formula & symmetry & case & theory & transition level above valence band (+1/0) [eV] & transition level below conduction band (+1/0) [eV] \\
\hline
hexagonal YZn$_{3}$N$_{3}$ & P6$_{3}$/mmc, No. 194 & Cr$_{Zn}$ center, 4f (1/3, 2/3, z) with z = 0.63 & r2SCAN with HSE06 band edges & 1.40 & 0.45 \\